{"compound": "FeNbTe3", "space_group": "P2_1/m", "system": "two-dimensional (2D) nanosheet, number of layers: 2", "method": "DFT (LDA)", "magnetization M [μB/atom]": 0.4}
{"compound": "MnSe", "system": "(001) film, about 10 Å thick, with Zn for the outermost Mn", "method": "DFT (LDA)", "magnetization M [μB/atom]": 1.0}
{"compound": "SrCo2As2(101) surface", "space_group": "I4/mmm", "system": "thickness t = 3.7 Å", "method": "DFT (LDA)", "magnetization M [μB/atom]": 0.3}
{"compound": "PdNiAu2(110) surface", "space_group": "P4/mmm", "system": "thickness t = 8.3 Å", "method": "DFT-PBE", "magnetization M [μB/atom]": 0.2}
{"compound": "SbVO4", "space_group": "I-4m2", "method": "DFT-PBE", "remark": "not the ground state", "magnetization M [μB/atom]": 0.3}
{"compound": "CoCu2", "space_group": "Fm-3m", "method": "DFT-PBEsol", "magnetization M [μB/atom]": 0.6}
{"compound": "CoPt2Cu(110) surface", "space_group": "Pmmm", "system": "thickness t = 4.3 Å", "method": "revPBE", "magnetization M [μB/atom]": 0.7}
{"compound": "MnFe5(100) surface", "space_group": "P2/m", "system": "thickness t = 7.2 Å", "method": "DFT-PBEsol", "remark": "doubtful", "magnetization M [μB/atom]": 1.9}
{"compound": "GeCrTe3", "space_group": "R-3", "system": "sheet, 2 layers", "method": "DFT-PBEsol", "magnetization M [μB/atom]": 0.6}
{"compound": "CdI2-type FeI2", "method": "DFT-PBE", "remark": "not the ground state", "magnetization M [μB/atom]": 1.3}
{"compound": "MgCuAl2", "system": "(001) thin film, thickness ≈ 14 Å, Ti substituted for the outermost Al", "method": "DFT-PBEsol", "magnetization M [μB/atom]": 0.2}
{"compound": "MnFeNi(110) surface", "space_group": "I4mm", "system": "thickness t = 3.4 Å", "method": "DFT-PBEsol", "magnetization M [μB/atom]": 2.4}
{"compound": "MnP2SnS6", "space_group": "C2", "system": "two-dimensional (2D) nanosheet, number of layers: 2", "method": "DFT (LDA)", "magnetization M [μB/atom]": 0.5}
{"compound": "MnFeCo2(110) surface", "space_group": "P4mm", "system": "thickness t = 6.9 Å", "method": "DFT-PBEsol", "remark": "doubtful", "magnetization M [μB/atom]": 1.3}
{"compound": "MnO2", "system": "(100) film, about 9 Å thick, with Se for the outermost O", "method": "DFT-PBEsol", "magnetization M [μB/atom]": 1.0}
{"compound": "CaCo2As2", "space_group": "I4/mmm", "system": "(101) surface, 7.4 Å film", "method": "DFT (LDA)", "magnetization M [μB/atom]": 0.0}